Computed values

Q: What does MACE-MPA-0 (machine-learned potential) give for Hf1 N3 Nb1 Zr1 (space group P3m1, no. 156)?
A: The C<sub>44</sub> is 150.3 GPa, the Voigt-Reuss-Hill Poisson ratio ν<sub>VRH</sub> is 0.318, the longitudinal wave speed c<sub>L</sub> in a polycrystal is 6.665 km/s, the isotropic aggregate V<sub>S</sub> is 3.445 km/s and the Debye temperature from elastic wave velocities is 506.7 K.

Task: estimate the PET-OMAD-S (machine-learned potential) result for Ge3 Pb1 Si2 (space group P3m1, no. 156).
Answer: C<sub>44</sub> 22.29 GPa, Voigt-Reuss-Hill Poisson ratio ν<sub>VRH</sub> 0.304, longitudinal wave speed c<sub>L</sub> in a polycrystal 4.142 km/s, isotropic aggregate V<sub>S</sub> 2.196 km/s and Debye temperature from elastic wave velocities 252.4 K

Q: What does PET-OMat-S (machine-learned potential) give for Cd1 Mg2 Pt1 Sr1 (space group I4mm, no. 107)?
A: The C<sub>44</sub> is 21.78 GPa, the Voigt-Reuss-Hill Poisson ratio ν<sub>VRH</sub> is 0.324, the longitudinal wave speed c<sub>L</sub> in a polycrystal is 3.277 km/s, the isotropic aggregate V<sub>S</sub> is 1.672 km/s and the Debye temperature from elastic wave velocities is 190.7 K.

Task: estimate the SevenNet-l3i5 (machine-learned potential) result for Cu1 Pd1 Sb2 (space group P-3m1, no. 164).
Answer: C<sub>44</sub> 32.06 GPa, Voigt-Reuss-Hill Poisson ratio ν<sub>VRH</sub> 0.371, longitudinal wave speed c<sub>L</sub> in a polycrystal 3.861 km/s, isotropic aggregate V<sub>S</sub> 1.749 km/s and Debye temperature from elastic wave velocities 215.3 K

Task: estimate the PET-OMAD-S+D3(BJ) (machine-learned potential) result for Ag2 In1 La1 O4 (space group P-3m1, no. 164).
Answer: C<sub>44</sub> 2.38 GPa and Voigt-Reuss-Hill Poisson ratio ν<sub>VRH</sub> 0.446

Q: What does PET-OMat-S (machine-learned potential) give for Ti5MoAu2 (space group P-4m2)?
A: The C<sub>44</sub> is 57.09 GPa, the Voigt-Reuss-Hill Poisson ratio ν<sub>VRH</sub> is 0.302, the longitudinal wave speed c<sub>L</sub> in a polycrystal is 5.125 km/s, the isotropic aggregate V<sub>S</sub> is 2.728 km/s and the Debye temperature from elastic wave velocities is 356.7 K.

Task: estimate the MACE-MPA-0 (machine-learned potential) result for Ag3 Mn1 S4 (space group I-42m, no. 121).
Answer: C<sub>44</sub> 14.30 GPa, Voigt-Reuss-Hill Poisson ratio ν<sub>VRH</sub> 0.408, longitudinal wave speed c<sub>L</sub> in a polycrystal 3.865 km/s, isotropic aggregate V<sub>S</sub> 1.525 km/s and Debye temperature from elastic wave velocities 182.3 K

Task: estimate the PET-MAD-S 1.6 (machine-learned potential) result for Al3 Cu1 Rh2 (space group P3m1, no. 156).
Answer: C<sub>44</sub> 64.82 GPa, Voigt-Reuss-Hill Poisson ratio ν<sub>VRH</sub> 0.280, longitudinal wave speed c<sub>L</sub> in a polycrystal 5.726 km/s, isotropic aggregate V<sub>S</sub> 3.164 km/s and Debye temperature from elastic wave velocities 435.6 K

Q: What does PET-OMAD-S (machine-learned potential) give for Al3 Ga1 N6 Sc2 (space group P3m1, no. 156)?
A: The C<sub>44</sub> is 137.2 GPa, the Voigt-Reuss-Hill Poisson ratio ν<sub>VRH</sub> is 0.212, the longitudinal wave speed c<sub>L</sub> in a polycrystal is 9.588 km/s, the isotropic aggregate V<sub>S</sub> is 5.795 km/s and the Debye temperature from elastic wave velocities is 902.7 K.

Q: What does DFT (PBEsol) give for Ca1 In1 Li1 Y1 (space group F-43m, no. 216)?
A: The C<sub>44</sub> is 38.94 GPa, the Voigt-Reuss-Hill Poisson ratio ν<sub>VRH</sub> is 0.229, the longitudinal wave speed c<sub>L</sub> in a polycrystal is 4.396 km/s, the isotropic aggregate V<sub>S</sub> is 2.607 km/s and the Debye temperature from elastic wave velocities is 289.8 K.

Q: What does MACE-MPA-0 (machine-learned potential) give for Cd1 O8 S2 Sr1 (space group P-3m1, no. 164)?
A: The C<sub>44</sub> is 20.77 GPa, the Voigt-Reuss-Hill Poisson ratio ν<sub>VRH</sub> is 0.351, the longitudinal wave speed c<sub>L</sub> in a polycrystal is 4.740 km/s, the isotropic aggregate V<sub>S</sub> is 2.268 km/s and the Debye temperature from elastic wave velocities is 307.2 K.

Q: What does PET-OMat-S (machine-learned potential) give for Br6 Ca1 Pt1 (space group R-3, no. 148)?
A: The C<sub>44</sub> is 13.51 GPa, the Voigt-Reuss-Hill Poisson ratio ν<sub>VRH</sub> is 0.272, the longitudinal wave speed c<sub>L</sub> in a polycrystal is 2.597 km/s, the isotropic aggregate V<sub>S</sub> is 1.453 km/s and the Debye temperature from elastic wave velocities is 154.5 K.